When Cd2PbO4 (amorphous) is measured, the electron mass is 0.3 m_e. We ran WC on Cd2PbO4 [C2/m] and found that its electron band mass is 0.81 m_e.

When TiHfPtSe6 [P312] is calculated with vdW-DF2, the electron band mass is 1.37 m_e.

When NaTaF6 [Fm-3m] is calculated with MS-B86bl (remark: doubtful), the electron band mass is 9.13 m_e.

When CuScSiTe4 [I-4] is calculated with PBEsol, the electron band mass is 1.04 m_e.

We ran r2SCAN on Pb3GeSe4 [P4/mmm] and found that its electron band mass is 0.15 m_e.

We ran PBEsol on BaSrBiTaO6 [R3] and found that its electron band mass is 0.61 m_e.

We ran MS0 on Fr4AuBr3 [Cmmm] and found that its electron band mass is 0.58 m_e.

When RbBeBr3 [Cmc21] is calculated with r2SCAN+D3(BJ), the electron band mass is 0.38 m_e.

We ran PBEsol+D3 on BaAu2SnS4 [I222] and found that its electron band mass is 0.38 m_e.

We ran mTASK on ScSeH [P-6m2] and found that its electron band mass is 0.41 m_e.

When Cd2Mg2HgZnS6 [Cm] is calculated with r2SCAN+D4, the electron band mass is 0.21 m_e.

We ran LDA on RbGaCl3 [C2/m] and found that its electron band mass is 0.86 m_e.

We ran PBEsol on Y4SeS3Te2 [C2] (remark: doubtful) and found that its electron band mass is 0.37 m_e.

When ScInAl2N4 [R3m] is calculated with vdW-DF-cx, the electron band mass is 0.57 m_e.

We ran PBEsol on CaMg2Te3 [Cmcm] and found that its electron band mass is 0.53 m_e.

When Cs3PS3 [R3m] is calculated with BLYP (remark: doubtful: it relaxed to a cell whose proportions differ from the given one's by over 8%), the electron band mass is 0.86 m_e.

We ran optB88-vdW on PbGe2Br6 [C2/m] and found that its electron band mass is 0.40 m_e.

When Cu2CdSiTe3Se [Cm] is calculated with HSE06 (remark: doubtful), the electron band mass is 0.12 m_e.

When CsRbIn2Cl6 [Cm] is calculated with r2SCAN, the electron band mass is 1.36 m_e.

We ran PBEsol on Li3TaSSe3 [R3m] (remark: doubtful) and found that its electron band mass is 1.64 m_e.

When HgCd3STe3 [P3m1] is calculated with r2SCAN (remark: doubtful: the gap is so narrow that the bands may be inverted), the electron band mass is 0.05 m_e.

We ran LDA on CaZnAsF [P4/nmm] and found that its electron band mass is 0.23 m_e.

We ran rSCAN on BeCd2STe2 [I-4m2] and found that its electron band mass is 0.16 m_e.

When ScLiSe2 [P-3m1] is calculated with PBEsol, the electron band mass is 0.55 m_e.

We ran r2SCAN on Pb6SnSe7 [R-3m] (remark: doubtful) and found that its electron band mass is 0.15 m_e.

When Ba2ZnO2Cl2 [C2/m] is calculated with HISS+SOC, the electron band mass is 0.45 m_e.

We ran HSE06+D3(BJ) on ZrPt2Se5Te [Cm] (remark: doubtful) and found that its electron band mass is 1.20 m_e.

We ran LDA on Pb4Br4ICl3 [Cm] and found that its electron band mass is 0.64 m_e.

We ran LDA on BaYAgS3 [Cmcm] and found that its electron band mass is 0.72 m_e.

We ran r2SCAN on KBaHgBi [F-43m] and found that its electron band mass is 0.20 m_e.

When AgCuZnSiS4 [I-4] is calculated with HSE03+SOC, the electron band mass is 0.23 m_e.

We ran HSE06 on KNa2POS3 [Cm] and found that its electron band mass is 0.38 m_e.